r2SCAN+rVV10 with HSE06 band edges gives hexagonal BaAgSb(0001) on a cubic AlAs(111)A substrate a valence offset (film less substrate) of 1.53 eV and a conduction offset (film less substrate) of -0.10 eV.
r2SCAN+rVV10 gives cubic ZnS(110) on a tetragonal ZnGeP2(110) substrate (remark: not checked against measurements) a valence offset (film less substrate) of -1.07 eV and a conduction offset (film less substrate) of 0.24 eV.